CaAg₆Si₂ [P4/mmm] / LDA / calculated energy gap: 0.00 eV